Task: estimate the r2SCAN meta-GGA result for the sulfur impurity occupying silicon site 1 in plane 3, surrounded by 4 Si, at an amorphous Ti₀.₅₀Si₀.₅₀ contact on silicon (wide sample 7).
Answer: volume expansion caused by the dopant -2.69 Å3, residual energy after dopant removal 0.0018 eV and magnitude of the residual volume change after removing the dopant 0.26 Å3

Q: What does r²SCAN (free layers: 2, k points: 12, layers: 4, spin orbit: False) give for chemisorbed O on 1 ML of Tc on Re-covered Pd(111)?
A: The O adatom adsorption energy (1/4 ML) is -3.86 eV, the incremental adsorption energy of O from 1/4 to 1/2 ML coverage is -3.60 eV, the differential O adsorption energy from 1/2 to 1 ML is -2.91 eV, the Φ(1/4 ML) − Φ(clean) is 0.27 eV and the ν⊥(O) at 1/4 ML is 513 cm-1.